Q: What does r2SCAN give for intermetallic Ti6GaSn2 (No. 189)?
A: The magnetic moment per atom is 0.0 μB per atom.

Task: estimate the r²SCAN+U result for cesium uranium iodide (Cs2UI6) (No. 225).
Answer: magnetic moment per atom 0.0 μB per atom

Task: estimate the r2SCAN result for Rb2KAgF5 (C2/m).
Answer: magnetic moment per atom 0.0 μB per atom

Q: What does r²SCAN+U give for barium chromium oxide (Ba5Cr5O14) (No. 12)?
A: The magnetic moment per atom is 0.0 μB per atom.

Q: What does r2SCAN give for MnNi7Sb2As2 (No. 139)?
A: The magnetic moment per atom is 0.4 μB per atom.

Q: What does r²SCAN+U give for YMg30MnO32 (P4/mmm)?
A: The magnetic moment per atom is 0.1 μB per atom.

Task: estimate the r²SCAN+U result for manganese fluoride (MnF4) (No. 109).
Answer: magnetic moment per atom 0.6 μB per atom

Task: estimate the r2SCAN result for intermetallic V4CoRu5 (No. 123).
Answer: magnetic moment per atom 0.1 μB per atom

Q: What does r2SCAN give for intermetallic NiPdCu2 (No. 59)?
A: The magnetic moment per atom is 0.0 μB per atom.

Task: estimate the r²SCAN+U result for MgCrAs2O7 (No. 14).
Answer: magnetic moment per atom 0.0 μB per atom

Q: What does r2SCAN give for intermetallic Ti4CuAu3 (No. 99)?
A: The magnetic moment per atom is 0.0 μB per atom.

Task: estimate the r2SCAN result for MoFeGaC (P-3m1).
Answer: magnetic moment per atom 0.0 μB per atom

Q: What does r2SCAN give for Mo2Pd9Cu (P4/mmm)?
A: The magnetic moment per atom is 0.0 μB per atom.

Q: What does r2SCAN give for intermetallic YNi2Al2 (No. 139)?
A: The magnetic moment per atom is 0.1 μB per atom.

Task: estimate the r2SCAN result for Sr3CaCu (Pm-3m).
Answer: magnetic moment per atom 0.0 μB per atom

Task: estimate the r2SCAN result for titanium manganese gallium carbide (Ti4Mn2Ga3C3) (No. 15).
Answer: magnetic moment per atom 0.4 μB per atom